First-principles data

formula  space group  system  method  remark  result
wurtzite AlN  P63mc  Ti on Al's site next to Y on Al's site, charge +1  r²SCAN  such values missed their lab check, which had only other elements  initial-state Al 2p core-level binding energy shift relative to the pristine crystal for an atom 2.8 Å from the defect center 0.45 eV; initial-state Al 2p core-level binding energy shift relative to the pristine crystal for an atom 3.8 Å from the defect center 0.79 eV; initial-state Al 2p core-level binding-energy shift relative to the perfect crystal, averaged over 2 atoms 4.1 Å from the defect center 0.50 eV; initial-state Al 2p core-level binding-energy shift relative to the perfect crystal, averaged over 2 atoms 4.4 Å from the defect center 0.56 eV
alpha-Al2O3  -  defect pair of a F substitutional on O and a Hf substitutional on Al, charge state 0  r²SCAN  such values missed their lab check, which had only other elements  initial-state Al 2p core-level binding energy shift relative to the pristine crystal for an atom 2.2 Å from the defect center 0.30 eV; aluminum 2p initial-state core-level shift (CLS) in binding energy with respect to the pristine crystal, for the one atom with the lower value among 2 inequivalent types 2.5 Å from the center of the defect -1.56 eV; initial-state Al 2p core-level binding energy shift relative to the pristine crystal for an atom 2.5 Å from the defect center (higher value of 2 inequivalent site types at that distance) 0.54 eV; initial-state Al 2p core-level binding energy shift relative to the pristine crystal for an atom 3.0 Å from the defect center -0.22 eV; initial-state Al 2p core-level binding energy shift relative to the pristine crystal for an atom 3.8 Å from the defect center -0.42 eV